Simulation summary

amorphous Al2O3 with 7.2 OH/nm², reaction [C6H13S]* + MoO2Cl2 → Cl* + [C6H13S]MoO2Cl at a full inhibitor layer of hexanethiol (bound by HexSH + OH* → C6H13S* + H2O; 4.5 per nm²), 1.11 nm² surface unit cell
functional: HSE06-D3(BJ)//r2SCAN+rVV10
remark: not checked against measurements; one patch of a glass that a learned potential made; the slab has a lower form
reaction energy (from the separated reactants to the adsorbed products): -0.57 eV

amorphous Ga-Zn-O with Ga:Zn = 5:1, Ga atom (neighbours O at 1.86, 1.87, 1.88 and 1.89 Å; nearest metal Ga at 3.00 Å; 2.06 Å from the defect) at an O vacancy (charge +1; the missing O was bonded to 3 Ga; nearest metals Ga at 1.7 Å, Ga at 1.9 Å, Ga at 2.1 Å, Ga at 2.8 Å and Zn at 3.1 Å)
functional: HSE06 on r2SCAN geometries
remark: a learned potential made the glass; this form is never the stable one in HSE06
net s spin on the atom (in its PAW sphere): 0.003 electrons
net p spin on the atom (in its PAW sphere): 0.002 electrons
net d spin on the atom (in its PAW sphere): 0.003 electrons

RuCp adsorbed on Ru(10-11)
functional: rev-vdW-DF2
remark: this method missed its lab check
formation energy (against Ru(s), CH4(g) and H2(g)): 4.30 eV

InGaZnO4 (IGZO) (P2/m, monoclinic), Si_Ga–Zn_Ga pair, Ga and Zn ordered in rows, charge 0, C1 symmetry, local vibrational mode: the highest of 4
functional: RPBE at r2SCAN's lattice
remark: its lab check passed, but had no case like this
harmonic wavenumber: 901 cm-1

tetragonal (P42/nmc) ZrO2 with Ce on 6.25% of the cation sites, stress-free, one quasi-random Zr30Ce2O64 cell
functional: r2SCAN+rVV10
mean Bader charge of Ce: 2.42 e
mean Bader charge of Zr: 2.70 e
mean Bader charge of O: -1.34 e

NH2/H-terminated AlN(10-10) (one NH2 per surface Al, one H per surface N), reaction N-H* + GaMe3 → N-GaMe2* + CH4 (first ligand exchange), 0.93 nm² surface cell
functional: rev-vdW-DF2//r2SCAN+rVV10
remark: not checked against measurements
adsorption energy before reaction (negative if bound): -0.88 eV
reaction energy (from the separated reactants to the separated products): -0.81 eV
reaction energy (from the separated reactants to the separated products, at the best site found): -1.63 eV
reaction energy (from the separated reactants to the adsorbed products, before desorption): -0.67 eV

asymmetric 52.2° grain boundary (3 -4 0)/(2 -11 10) (Σ75) in CsCl-type IrAl
functional: PBEsol + Landauer transport
remark: the same calculation in r2SCAN missed its lab check on pure metals' clean boundaries; a form of nearly equal energy has another resistance; may not be converged
specific resistance: 8.80 fΩ m²
mean electron reflection probability: 74.1 %
Landauer conductance per area: 0.08425 ×10¹⁵ S/m²

AbA BcB-stacked MoS2 bilayer at 0° twist, stacking sequence read from the bottom up, capital letters denote anions
functional: HSE06-D3(BJ) on r2SCAN+rVV10 geometries
remark: not checked against measurements
electrostatic potential step (vacuum above minus below): -49.7 mV

reaction RhCl(CO)2* + Si* → Rh(CO)2* + SiCl* on Si-terminated MnP-type RhSi(011) (axes b < a < c)
functional: rev-vdW-DF2
remark: this method missed its lab check
activation barrier from the separately adsorbed reactants: 0.82 eV

splitting of chemisorbed or physisorbed CHCCC into CCC* + CH* on aluminum-terminated θ-CuAl2(001)
functional: optB88-vdW//rev-vdW-DF2
remark: the same calculation in rev-vdW-DF2 missed its lab check; the surface itself rearranges
activation barrier from the adsorbed reactant: 1.60 eV

amorphous In2O3, O atom (bonded to 3 In at 2.03 to 2.16 Å), pristine structure from quench run 4
functional: HSE06 on r2SCAN geometries
remark: such values missed their lab check; a learned potential made the glass
quadrupole coupling C_Q of ¹⁷O: 5.05 MHz

gaseous B2(OH)4, name: tetrahydroxydiboron
functional: ωB97M-V//ωB97X-D3(BJ)
O 2p share of the orbital emptied by vertical ionization: 43 %
B 2p share of the orbital emptied by vertical ionization: 30 %
B 2s share of the orbital emptied by vertical ionization: 14 %
H 1s share of the orbital emptied by vertical ionization: 5 %
share of the orbital emptied by vertical ionization that lies outside the free atoms' occupied shells: 5 %
root-mean-square radius of the orbital emptied by vertical ionization: 1.7 Å